DFT results

crystal  space group  functional  work function Φ [eV]
cubic BaPtSi(2 0 1)  P2_13  DFT (PBEsol)  3.23